Calculated properties

Sc3RuPt2 in #164 was studied in r2SCAN, where its scandium 3d density of states at the Fermi energy per eV per scandium atom equals 0.39, its ruthenium 4d density of states at the Fermi energy per eV per ruthenium atom equals 0.76 and its platinum 5d density of states at the Fermi energy per eV per platinum atom equals 0.42.